ordered CdS$_{0.5}$Se$_{0.5}$ in Pmm2, orthorhombic, Cl$_\text{S}$ (site 2 of 2), 1 in 6 by GGA-PBEsol => substitution energy 0.48 eV
Mg$_{2}$Sn$_{2}$GeO$_{8}$ in C2/m, monoclinic, Si$_\text{Sn}$, 1 in 4 by r²SCAN => substitution energy -3.46 eV